DFT results

Task: estimate the r2SCAN+rVV10 result for the lead copper chloride Pb₅Cu₂Cl₁₂ in C2/m, No. 12.
Answer: occupied Cl 3p band centre relative to the VBM -3.99 eV